Computed values

V_O–N complex (2 N in place of 2 O next to the vacancy) near the a-SiO2/a-InGaZnO4 interface in model 2, 6.6 Å deep in a-InGaZnO4, measured from interface 1; TASK (remark: one site in one model; the glass itself may hold the carrier; involves a charge at which two N have bonded as N2 or its anion; the defect moves or rebonds away from this site; includes a wider rearrangement of the stack; an unsure charge correction; the same calculation in HSE06 missed its lab check); +6/+2 CTL referenced to the VBM of amorphous InGaZnO4 1.63 eV
Al_Ga + F near the interface of amorphous HfO2 on amorphous InGaZnO4, 1.0 Å deep in a-InGaZnO4, measured from interface 1; HSE06 (remark: one site in one model; the glass itself may hold the carrier; the passivant doesn't stay bonded at the defect; includes a wider rearrangement of the stack; involves a charge at which the stack's own anions bond to each other; this method missed its lab check); +1/-1 CTL referenced to the VBM of amorphous InGaZnO4 2.06 eV